Computed values

B2NP [P-4m2, #115], Se dopant on a P site (SeP), 1 of 8 replaced | DFT (PBE) (remark: doubtful) | net spin moment of the cell: 0.165 μB | largest spin moment on one atom: 0.003 μB
In2SSe [P3m1, #156], Zn dopant on an In site (ZnIn) (site 3 of 4), 1 of 16 replaced | PBE+D3(BJ) (remark: doubtful: the moment doesn't fit the electron count, so bands are partly filled on this k-mesh) | net spin moment of the cell: 0.556 μB | largest spin moment on one atom: 0.031 μB